DFT results

1. a-InGaZnO4, O atom (bonded to 2 Ga and 1 Zn at 1.83 to 1.99 Å), defect-free, quenched sample 5: HSE06 on r2SCAN geometries (remark: such values missed their lab check; a learned potential made the glass; the sign means little, as η is near 1) ¹⁷O C_Q -5.88 MHz